Calculated properties

| formula | space group | method | electron effective mass [m0] |
|---|---|---|---|
| C8H20Ga2O2 | P-1 | r2SCAN+rVV10 | 0.77 |
| K2TiP2 | Ibam | r2SCAN+rVV10 | 2.20 |
| CsCuS | Cmcm | r2SCAN+rVV10 | 0.38 |
| InGaF6 | P-31c | DFT-r2SCAN | 0.50 |
| (NH4)2MoS4 | Pnma | r2SCAN+rVV10 | 1.20 |
| C5H6ClN3O3 | P21/c | r2SCAN+rVV10 | 4.30 |
| CsTlAsH | P3m1 | r2SCAN+rVV10 | 0.30 |
| PaPuCl5 | P21/m | r2SCAN+rVV10 | 25.00 |
| Rb2BaPaS4 | P2/m | r2SCAN+rVV10 | 3.30 |
| C24H32N10NiO10 | P-1 | r2SCAN+rVV10 | 14.00 |
| NiCrSbO6 | P42nm | r2SCAN+U | 3.30 |
| LiTl2MoCl6 | R-3m | r2SCAN+U+rVV10 | 2.10 |
| Cs3Ba(AsO4)2 | C2/m | DFT-r2SCAN | 4.40 |
| TlUO3 | Pm-3m | r2SCAN+U | 2.20 |
| Ba5Si2N6 | P212121 | DFT-r2SCAN | 1.00 |
| CoFe2V3(PO4)6 | P1 | r2SCAN+U | 32.00 |